We ran HSE06 on Zr-doped t-HfO2 (P42/nmc, 25% Zr on cation sites) (stress-free, Hf24Zr8O64 SQS supercell, one configuration) and found that its minimum pseudocubic lattice parameter is 5.062 Å, its intermediate pseudocubic lattice parameter is 5.062 Å and its longest pseudocubic lattice parameter is 5.190 Å. We ran r²SCAN on an O atom (bonded to 2 Ga and 2 Zn; 3.14 Å from the defect) at an O vacancy holding two H (charge +2; as one H on metal and a hydroxyl; the missing O was bonded to 2 In, 1 Ga and 1 Zn; nearest metals Ga at 1.9 Å, Zn at 2.1 Å, In at 2.3 Å, In at 2.5 Å and Zn at 3.3 Å) in InGaZnO4 (amorphous, quench rate = 3 K/ps) (remark: not checked against measurements; a learned potential made the glass; without the cell's charged background, about 0.2 eV higher per unit of positive charge; with the core hole its sign may differ) and found that its ΔE_B(O 1s, initial state) with respect to the pristine-film O average is 0.63 eV and its initial-state ΔBE(O 1s) vs. the same atom without the defect is 0.21 eV. We ran RPBE on PBEsol geometries on Hf_Ir at the 60° 1/2⟨110⟩ dislocation in Ir (iridium) (Fm-3m, No. 225) (b = 1/2⟨110⟩, line direction ⟨110⟩, slip plane (111), defect spacing of 8.1 Å along the line) (remark: the same calculation in r2SCAN missed its lab check in other metals) and found that its defect–dislocation binding energy, positive for attraction is 0.92 eV. When Sn-substituted InGaZnO4 (R3m, 11.1% of the Ga sublattice, 1.4×10²¹ cm⁻³) (non-SOC calculation, crystal with distinct Ga and Zn layers, ordered array of charge-neutral dopants, undoped lattice constants from r2SCAN) is calculated with TASK on r2SCAN geometries (remark: not checked against measurements), the band velocity renormalization v/v_undoped at the Fermi surface (corrected for Brillouin-zone folding) is 0.98, the unfolded-band spectral weight at k_F is 83 %, the tin admixture in the band at the Fermi energy is 11 % and the replaced-atom character of the undoped band at the Fermi surface is 2.1 %. We ran ωB97M-V/SMD//B3LYP-D4 with 12 explicit outer waters on the aqueous equilibrium [Co(H2O)6]²⁺ + C2H4O7P2⁴⁻ ⇌ [Co(C2H4O7P2)(H2O)4]²⁻ + 2 H2O (ligand, in any protonation state: 1-hydroxyethane-1,1-diphosphonate) (remark: this method missed its lab check; the method's mean absolute error on like measurements is 1.8 log units) and found that its log10 of the complex formation constant at 25 °C is 16.0 and its standard Gibbs free energy of reaction at 25 °C is -91.6 kJ mol⁻¹. When Al-site Be in corundum (aluminum oxide) (lowest formation energy configuration for each q) is calculated with HSE06 (remark: not checked against measurements), the (0/1-) CTL above the VBM is 1.18 eV, the rate of change with pressure of E_T − E_V for the (0/-1) level is -4 meV/GPa and the pressure derivative of the (0/-1) level depth below the conduction-band minimum is 56 meV/GPa. When Al substituting for Zr at the 180° domain wall on (100) in ferroelectric orthorhombic (Pca2_1) ZrO2 (with the tetragonal pattern reversed and the polar layers in register, charge -1, defect at (0, 0, 0) of the non-polar parent's cell, one defect per 51 Å² of wall) is calculated with HSE06 on r2SCAN+rVV10 geometries (remark: not checked against measurements; uncorrected for its images' field, which can attract the wall), the magnitude of ΔE between the domains on either side of the wall is 0.009 eV. We ran scalar-relativistic r2SCAN on an isolated pair of neutral Na and Y atoms (lowest electronic state found, spin-unrestricted) and found that its N_α − N_β at R = 2.6 Å is 2 and its N_α − N_β at R = 2.8 Å is 2. We ran RPBE//rev-vdW-DF2 on the (211) face of Al3Ti (titanium trialuminide) (I4/mmm, No. 139) (outer planes as cut: Al/Al/Al/Ti at depths of 0.0/0.4/0.8/1.3 Å, axes: 3.8 × 3.8 × 8.6 Å) (remark: not checked against measurements) and found that its vacuum work function is 4.15 eV. We ran HSE06 on r2SCAN geometries on an In atom (bonded to 5 O and 1 H; to 5 O without the defect; 2.13 Å from the defect) at an O vacancy holding two H (charge +2; as one H on metal and a hydroxyl; the missing O was bonded to 4 In; nearest metals In at 2.1 Å, In at 2.2 Å, In at 2.3 Å, In at 2.3 Å and In at 3.4 Å) in amorphous In-Ga-Zn oxide (In:Ga:Zn = 10:1:1) (remark: such values missed their lab check, which had only other elements; a learned potential made the glass) and found that its QCC C_Q for In-115 is 268 MHz. We ran HSE06 ΔSCF on an In atom (bonded to 4 P at 2.53 Å; 2.1 Å into the In0.5Ga0.5P from the interface) in a stack of commensurately strained In0.5Ga0.5P on (001) GaAs (remark: atoms' shifts narrowly missed their lab check; one small model of the interface; the alloy is an ordered stand-in) and found that its In 3d binding energy shift relative to the average inside the In0.5Ga0.5P layer is -0.01 eV. When OH-covered Hf/N-terminated HfN(100) (in-plane cell area 1.03 nm²) is calculated with rev-vdW-DF2 (remark: the program warned about an electronic state), the WF at 1.0 per nm² is 2.94 eV, the mean net charge per adsorbate from Bader analysis, coverage 1.0 per nm² is -0.68 e, the WF at 3.9 per nm² is 3.81 eV, the mean net charge per adsorbate from Bader analysis, coverage 3.9 per nm² is -0.64 e, the WF at 5.8 per nm² is 4.03 eV and the mean net charge per adsorbate from Bader analysis, coverage 5.8 per nm² is -0.63 e. When Mo(C2H4)I3 adsorbed on Mo(110) is calculated with rev-vdW-DF2 (remark: some starts fell apart, so it may be short-lived), the shortest bond from adsorbate Mo to surface Mo is 2.48 Å, the smallest bond length between C of the adsorbate and Mo of the surface is 2.27 Å, the smallest bond length between H of the adsorbate and Mo of the surface is 2.03 Å, the smallest bond length between I of the adsorbate and Mo of the surface is 2.83 Å, the d(Mo–C) in the adsorbate is 2.29 Å and the C–C bond distance in the adsorbate is 1.52 Å. We ran PBE0-D3(BJ)//ωB97X-D3(BJ) on the gas-phase dissociation AlH2(CF3) → AlH(CF3) + H (remark: not checked against measurements) and found that its bond dissociation energy (BDE) at 0 K is 3.37 eV. We ran ωB97M-V//ωB97X-D3(BJ) on the gas-phase reaction HN(CH3)2 + cyclo[OSiH2OSiH2OSiH2] → CH3N(CH3)SiH2OSiH2OSiH2OH (second reactant: a molecular model of a siloxane ring of three Si; surface modeled: silica) (remark: not checked against measurements) and found that its Δ_rH(298 K) is 12.8 kJ mol⁻¹, its Δ_rG(100 °C, 1 bar) is 66.2 kJ mol⁻¹, its Δ_rG(200 °C, 1 bar) is 81.0 kJ mol⁻¹, its Δ_rG(300 °C, 1 bar) is 95.6 kJ mol⁻¹ and its Δ_rG(400 °C, 1 bar) is 110.0 kJ mol⁻¹. We ran r²SCAN on Ti at the Ru(0001)/Si-terminated 3C-SiC(111) coincidence interface (solute coverage 1 atom per 0.76 nm², 4:3 coincidence cell, 30° rotation, SiC strained 1.4% and 1.4%) (remark: not checked against measurements; an idealized interface, with no sites tried inside the SiC; a lower, rearranged form on a fracture surface isn't counted) and found that its solute free-surface segregation energy, Ru fracture surface vs bulk Ru substitutional site (negative if favourable) is -0.45 eV.